1. Hf3Ge2 (space group P4/mbm): r²SCAN volume 18.8 Å³/atom